Formula; Symmetry; System; Theory; Remark; Result
polar orthorhombic HfO2; Pca2_1; F_O-F_O, charge +1, spin 1/2, on the O site with 3 Hf at a mean 2.10 Å and the O site with 3 Hf at a mean 2.10 Å, about C1 symmetry, nucleus: Hf with 7 O at 2.07 to 2.25 Å, 3.18 Å from the atom with the most spin; HSE06; "this charge is never the stable one; the electron may be partly the host's own"; "spin density integrated over the atom's Voronoi cell 0.213 electrons; site-projected net spin of s character (PAW sphere) 0.001 electrons; l = 1 component of the spin population in the atom's PAW sphere 0.004 electrons; integrated d spin density inside the atomic PAW sphere 0.168 electrons"
4H-SiC; -; carbon-site phosphorus next to silicon-site vanadium, 4H polytype, charge +1, spin 1/2, on the quasi-cubic site of C and the quasi-cubic site of Si, about Cs symmetry, nucleus: Si with 4 C at 1.86 to 1.89 Å, 3.22 Å from the atom with the most spin, mean of 2 alike; PBEsol on HSE06 geometries; -; spin density integrated over the atom's Voronoi cell 0.006 electrons
m-ZrO2; -; Cl_O-Nb_Zr, charge 0, spin 1, on the O site with 3 Zr at a mean 2.09 Å, about C1 symmetry, nucleus: Zr with 6 O at 2.04 to 2.26 Å and 1 Cl at 2.62 Å, 3.6 Å from the atom with the most spin; HSE06; -; "spin density integrated over the atom's Voronoi cell 0.006 electrons; site-projected net spin of s character (PAW sphere) 0.002 electrons; integrated d spin density inside the atomic PAW sphere 0.003 electrons"